First-principles data

Within LAK, Ga_Si in Co1 Ge2 Si2 W1 in No. 123 (25% Ga) is found to have a mean density of states in a window of roughly ±0.4 eV centred on EF of 0.214 states/eV per atom. HfNi4P2 in P42/mnm was studied in AM05, where its mean density of states in a window of roughly ±0.4 eV centred on EF equals 0.674 states/eV per atom.